When Ag<sub>4</sub>Ca<sub>3</sub>Ge<sub>4</sub> (Immm) is calculated with r²SCAN, the (ρλ)_max (worst transport axis) is 22.9 ×10⁻¹⁶ Ω m².